Calculated properties

cubic ordered Ga0.25Al0.75P [#215], interstitial Mn atom (Mn_i), chemically ordered alloy
functional: HSE06
distance between Mn and its nearest neighbor P in the +2 charge state: 2.41 Å
distance between Mn and its nearest neighbor P in the +1 charge state: 2.40 Å
distance between Mn and its nearest neighbor P in the 0 charge state: 2.38 Å